Computed values

| Crystal | Case | Theory | Remark | Electric quadrupole coupling constant C_Q of the O-17 nucleus [MHz] |
|---|---|---|---|---|
| low-density amorphous InGaZnO4 (5.53 g/cm³) | O atom (bonded to 3 In and 1 Ga; 2.43 Å from the defect) at an O vacancy (charge 0; the missing O was bonded to 3 In and 1 Ga; nearest metals In at 1.5 Å, Ga at 1.8 Å, In at 2.6 Å, In at 2.7 Å and Ga at 3.2 Å) | LAK on r²SCAN geometries | such values missed their lab check; a learned potential made the glass; includes a lasting rearrangement of the glass | 2.24 |